First-principles data

r²SCAN predicts that MgZnSe2 [Pmc2_1] has a bulk modulus B of 56 GPa.

r2SCAN+rVV10 gives ScZr5ZnSb [Pmm2] a net magnetization of 0.00 μB/atom.